First-principles data

According to DFT (r2SCAN), ScWO4 (Cmmm) has a Debye temperature (elastic) of 538.9 K.

According to DFT (r2SCAN), Sc2Ge2O7 (C2/m) (at 9 GPa) has a Debye temperature (elastic) of 536.4 K.

At the PET-OMat-S (machine-learned potential) level, B3AlSb4 (Amm2) shows a Debye temperature (elastic) of 355.6 K.

At the DFT (PBEsol) level, Li3AsS3Te (R3m) shows a Debye temperature (elastic) of 151.3 K.

According to DFT (LDA), NaCl-type plutonium arsenide has a Debye temperature (elastic) of 247.2 K.

At the DFT (r2SCAN) level, PtZn7Ag (Fmm2) shows a Debye temperature (elastic) of 251.9 K.

At the DFT (PBEsol) level, CoCu4Al5 (C2/m) shows a Debye temperature (elastic) of 509.9 K.

At the DFT (PBEsol) level, Ir3AgCu2Al2 (Pmmm) shows a Debye temperature (elastic) of 353.5 K.

According to DFT (PBEsol), BaNiSn2 (Cmcm) has a Debye temperature (elastic) of 240.0 K.

According to MEAM (force field), MoPt3 (Pmmm) has a Debye temperature (elastic) of 259.4 K.

According to DFT (PBEsol), SrCaZr3O8 (Cm) has a Debye temperature (elastic) of 444.1 K.

At the DFT (r2SCAN) level, CrRu3 (Pmmn) shows a Debye temperature (elastic) of 546.2 K.